Computed values

The reaction InCH3(g) + H* → InH(CH3)* (insertion in a surface bond) at a surface N atom on H-covered GaN(000-1) (H on three top atoms in four, 1.05 nm² cell) was studied in r2SCAN+rVV10, where its d(In-N) of the new bond, product equals 2.28 angstrom and its d(In-H) of the new bond, product equals 1.75 angstrom.